Simulation summary

When aluminum on the indium site with added fluorine near the interface of a-HfO₂ on a-In₂O₃ (a-In₂O₃ side of interface 1, d = 0.3 Å) is calculated with r2SCAN (remark: one site in one model; one charge is only metastable; the glass itself may hold the carrier; the passivant doesn't stay bonded at the defect; includes a wider rearrangement of the stack; involves a charge at which the stack's own anions bond to each other; its depth differs with its charge; the same calculation in HSE06 missed its lab check), the defect level (+1/0) above EV of a-In₂O₃ is -0.21 eV.